{"formula": "Ca6NiAs2", "sg": "P-62m", "case": "neutral As vacancy, 27-atom cell, from the pure elements", "xc": "r²SCAN+rVV10", "formation enthalpy [eV]": 3.78}
{"formula": "ScIn2AlN4", "sg": "Amm2", "case": "Cd_Sc center, site fraction 1/4", "xc": "r2SCAN meta-GGA", "unit-cell parameter a [Å]": 3.404, "b lattice parameter [Å]": 6.902, "unit-cell parameter c [Å]": 9.532, "⟨d_NN⟩ (dopant site, 4-fold coordination) [Å]": 2.212, "volume change per atom [%]": 0.833}
{"formula": "ScPt2Zn2Ga2", "sg": "R-3m", "case": "neutral Ga_Pt center, 28 atoms/cell", "xc": "r2SCAN meta-GGA", "mean outward relaxation of the nearest neighbours around the defect [Å]": 0.054, "maximum host-atom displacement [Å]": 0.364}
{"formula": "TiTa5Al2C4", "sg": "P-3m1", "xc": "r2SCAN meta-GGA", "unit-cell parameter a [Å]": 3.084, "unit-cell parameter c [Å]": 19.02}
{"formula": "LaAuAl5Ga", "sg": "P4mm", "xc": "PET-OMAD-S (machine-learned potential)", "formation energy [eV/atom]": -0.37}
{"formula": "CaMg5Pt6(010) surface", "sg": "Cmmm", "case": "19.1 Å thick layer", "xc": "r2SCAN meta-GGA", "average nearest-neighbor distance [Å]": 2.716, "film thickness measured between the outermost atomic centers [Å]": 17.60, "min. internuclear distance [Å]": 2.646}
{"formula": "TiIrGa5", "sg": "P4/mmm", "case": "Si_Ga center (11-fold site), 10% Si doping", "xc": "r²SCAN+D3(BJ)-ATM+SOC", "electronic density of states near the Fermi level (within about 0.4 eV) [states/eV per atom]": 0.405}
{"formula": "Zn2Ge2SbP3", "sg": "C2", "xc": "PET-OMat-S (machine-learned potential)", "transverse acoustic velocity v_T in polycrystalline form [km s⁻¹]": 2.988, "Debye temperature (elastic) [K]": 349.2}
{"formula": "InAlAsSb", "sg": "R3m", "xc": "HSE06 hybrid DFT", "unit-cell parameter a [Å]": 4.330, "unit-cell parameter c [Å]": 42.63, "mass density [g/cm3]": 4.871, "average nearest-neighbor distance [Å]": 2.632, "min. internuclear distance [Å]": 2.594}
{"formula": "PdAu6In2(100) surface", "sg": "C2/m", "case": "8.9 Å thick layer", "xc": "DFT (PBEsol)", "electron work function [eV]": 4.59}
{"formula": "MnCo3Ga4", "sg": "P4/mmm", "case": "Fe_Co center (8-fold site), site fraction 1/12", "xc": "r²SCAN+rVV10", "remark": "doubtful: the cells may be in different spin or electronic states, so their differences needn't come from the stated change", "electronic density of states near the Fermi level (within about 0.4 eV) [states/eV per atom]": 0.440, "degree of spin polarisation around E_F [%]": -18.16, "M_tot per cell [μ_B]": 11.22}
{"formula": "CoCrAs2(100) surface", "sg": "Pmn21", "case": "6.9 Å thick layer", "xc": "SevenNet-0 (machine-learned potential)", "surface energy σ [J/m²]": 1.18}
{"formula": "tetragonal platinum(II) sulfide", "case": "Ca_Pt center, site fraction 1/16", "xc": "HISS", "computed largest E_g near the Fermi energy [eV]": 2.069, "computed energy gap between occupied and unoccupied states [eV]": 2.069, "expt.": "undoped PtS (P42/mmc): optical gap 0.8 eV (300 K, direct)"}
{"formula": "Al3InGe4O14", "sg": "R-3m", "xc": "MACE-MPA-0 (machine-learned potential)", "Debye temperature (elastic) [K]": 516.4}
{"formula": "Ba3Ta2TiO9", "sg": "P-3m1", "case": "neutral Ti_Ta center, 45-atom supercell, referenced to the pure elements", "xc": "r2SCAN meta-GGA", "formation enthalpy [eV]": -1.55}
{"formula": "Co3Pt5", "sg": "Cmmm", "case": "neutral V_Pt center (site 3 of 3), 32 atoms/cell", "xc": "r2SCAN meta-GGA", "remark": "doubtful", "electronic density of states near the Fermi level (within about 0.4 eV) [states/eV per atom]": 0.812, "degree of spin polarisation around E_F [%]": -44.70, "M_tot per cell [μ_B]": 32.7}